Computed values

When the reaction Ru(tmm)(CO)3 → Ru(tmm)(CO)2* + CO (Ru(tmm)(CO)3 = tricarbonyl(trimethylenemethane)ruthenium) at a full inhibitor layer of (dimethylamino)dimethyl(octyl)silane (bound by SiMe2(nOct)(NMe2) + H* → SiC10H23* + C2H7N; 0.7 per nm²) on methylated amorphous SiO2 as a model for SiOCH, with 2.8 Si–CH3 nm⁻² and 1.4 OH nm⁻² (1.45 nm² cell) is calculated with ωB97M-V//r2SCAN+rVV10 (remark: not checked against measurements; one patch of a glass that a learned potential made; the slab may have a lower form), the transition-state energy referenced to the reactants at infinite separation is 1.14 eV, the activation barrier from the adsorbed state is 1.73 eV, the inhibitor-induced shift in transition-state energy (inhibited minus uninhibited surface, each at its best site) is 0.03 eV, the energy of the adsorbed products relative to the separated reactants is 0.77 eV and the ΔE, separated reactants → separated products is 0.99 eV.